With r²SCAN+rVV10+SOC, we obtain for tetragonal Ca2Pd2Bi(100) (P4/mbm) (7.8 Å thick film) a calculated band gap of 0.00 eV.

Calculations on monoclinic Hf2Co4Ga3 (C2/m) with HSE06 yield a net moment of 0.51 μB per atom.

With r2SCAN, we obtain for neutral v_{Ge} (next to 2 Ge, 2 Mo and 2 Ti) in monoclinic TiMo3Ge7Si (Pm) (24-atom supercell, referenced to the pure elements) a defect formation energy of 2.45 eV.

With LDA, we obtain for hexagonal ScTiSnN (P6_3mc) a density of states within about 0.4 eV of the Fermi level of 0.520 states/eV per atom.

Calculations on monoclinic PtNi2Ag3O6(010) (C2/m) (13.5 Å thick film) with r²SCAN+rVV10 yield a net moment of 0.25 μB per atom.

Calculations on neutral N_{i} in monoclinic Ag3In (C2/m) (calculated in a cell of 32 atoms) with HISS yield a density of states within about 0.4 eV of the Fermi level of 0.229 states/eV per atom.

With PET-OMat-S (machine-learned potential), we obtain for tetragonal Y5LuRu4Ni2 (I4/mmm) a shear modulus (Hill average) of 40.42 GPa, a Young's modulus (Hill average) of 106.9 GPa, a highest zone-centre vibration of the computed cell of 200.1 cm⁻¹, an energy of mixing from Y3Ru2Ni and Lu3Ru2Ni in the P4/mmm structure of 0.543 meV/atom, a Poisson's ratio (Hill average) of 0.322 and a longitudinal speed of sound in a polycrystal of 4.345 km/s.

With r²SCAN+SOC, we obtain for neutral v_{Ba} in orthorhombic BaNi2Ga2 (Cmcm) (calculated in a cell of 30 atoms) a density of states within about 0.4 eV of the Fermi level of 0.594 states/eV per atom.

Calculations on tetragonal MgFeIr2 (P4/mmm) with rev-vdW-DF2 yield a density of states within about 0.4 eV of the Fermi level of 0.921 states/eV per atom and a largest spin moment on one atom of 1.920 μB.

With PBEsol, we obtain for hexagonal RhCu3Ga3(0001) (P6_3/m) (4.1 Å thick film) a density of states within about 0.2 eV of the Fermi level of 0.720 states/eV per atom.

With MACE-MPA-0 (machine-learned potential), we obtain for tetragonal BaSr2ReO6 (I4/m) a highest zone-centre vibration of the computed cell of 730.6 cm⁻¹.

With HSE06, we obtain for monoclinic CsAu2F7(001) (C2/c) (12.6 Å thick film) an ionization potential of 9.23 eV.

With HISS, we obtain for trigonal WCo4Al (P-3m1) a density of states within about 0.4 eV of the Fermi level of 0.317 states/eV per atom, a spin polarisation near the Fermi level of 4.50 % and a largest spin moment on one atom of 2.023 μB.

With PBEsol, we obtain for tetragonal Mg2Pd(100) (I4/mcm) (9.5 Å thick film) a density of states within about 0.2 eV of the Fermi level of 0.398 states/eV per atom.

Calculations on tetragonal Nb3Ge2 (P4/mbm) with PET-OMat-S (machine-learned potential) (remark: without LO-TO splitting) yield a top optical phonon of 276 cm⁻¹.

With SOGGA, we obtain for the (010) surface of Rh6CuAl5 (Cmmm) (6.3 Å film) a work function of 4.88 eV.

Calculations on hexagonal Sr3PtGa3Ge2 (P-62m) with r2SCAN yield a shear modulus (Hill average) of 31.22 GPa, a Young's modulus (Hill average) of 79.32 GPa, an elastic constant C11 of 77.74 GPa, an elastic constant C12 of 42.71 GPa, an elastic constant C13 of 40.07 GPa and an elastic constant C33 of 127.0 GPa.

With rev-vdW-DF2, we obtain for Ru_{Bi} in BGO (Bi4Ge3O12) (1/8 substitution) (remark: doubtful: it includes the strain energy of another functional's geometry) a substitution energy of 3.58 eV.

With r2SCAN, we obtain for In_{Pd} (site 1 of 2) in D022 TaPd3 (1/27 substitution) a density of states within about 0.4 eV of the Fermi level of 0.386 states/eV per atom.

Calculations on the (010) surface of BaRh2In5 (Immm) (7.8 Å film) with PBEsol yield a work function of 3.67 eV.

Calculations on neutral v_{Te} in monoclinic Ge2TeS2 (Cc) (30-atom supercell, referenced to the pure elements) with r²SCAN+D3(BJ)-ATM+SOC (remark: doubtful: it includes the strain energy of another functional's geometry) yield a defect formation energy of 0.96 eV.

With r2SCAN, we obtain for Sb_{Se} (site 2 of 2) in orthorhombic Pb2SSe (Pmmm) (1/6 substitution) a substitution energy of 2.07 eV.

With PET-OMAD-S (machine-learned potential), we obtain for Mg4Hf3ZrCu3AgIn4 (R3m) a shear modulus (Hill average) of 27.21 GPa, a Young's modulus (Hill average) of 73.99 GPa, a highest zone-centre vibration of the computed cell of 260.4 cm⁻¹, an energy of mixing from Mg4Hf4Cu3AgIn4 and Mg4Zr4Cu3AgIn4 in the P-43m structure of -1.251 meV/atom, a Poisson's ratio (Hill average) of 0.360 and a longitudinal speed of sound in a polycrystal of 3.894 km/s.

With LDA, we obtain for the (001) surface of Ti5C4O (Immm) (22.8 Å film) a work function of 3.80 eV.

Calculations on rhombohedral AuCrTe2(10-10) (R-3m) (5.7 Å thick film) with PBEsol yield a net moment of 0.85 μB per atom.

Calculations on P_{Se} (site 1 of 4) in hexagonal In3GaSe4 (P-6m2) (1/24 substitution) with vdW-DF2 (remark: doubtful: it includes the strain energy of another functional's geometry) yield a substitution energy of 1.19 eV.

Calculations on Sr8BiSb3O2 (Amm2) with MS-PBEl (remark: doubtful: it includes the strain energy of another functional's geometry) yield an energy of mixing from Sr4Bi2O and Sr4Sb2O in the I4/mmm structure of -1.336 meV/atom.

Calculations on pyrite-type MgO2(110) (5.1 Å thick film) with r²SCAN+D3(BJ)-ATM yield an electron affinity of 2.37 eV.

Calculations on a (010)-oriented film of La3RuSn (film thickness ~7 Å, plane indexed on the ordered lattice) with PBEsol yield a density of states within about 0.2 eV of the Fermi level of 0.857 states/eV per atom.

Calculations on monoclinic Mo4ReS9Te (Cm) with r²SCAN+D3(BJ) yield a mean distance from Mo to its 4 nearest neighbours of 2.402 Å.

Calculations on neutral v_{Sb} (next to 2 Al and 2 In) in monoclinic In3Al2AsSb4 (C2) (30-atom supercell, referenced to the pure elements) with PBEsol yield a defect formation energy of 2.75 eV.

Calculations on Sc2SbSe (R-3m) with r2SCAN (remark: doubtful: it includes the strain energy of another functional's geometry) yield an energy of formation of -1.45 eV per atom.